Computed values

We ran DFT (r2SCAN) on Si (Fd-3m) with In on 1.56% of the Si sites (7.7×10²⁰ cm⁻³) (periodic array of neutral dopants, at the undoped r2SCAN lattice, site symmetry -43m) (remark: not checked against measurements) and found that its mean nearest-neighbor distance of In is 2.518 Å, its displacement of In from the lattice site is 0.00 Å and its mean nearest-neighbor distance of the replaced atom in the undoped host is 2.357 Å.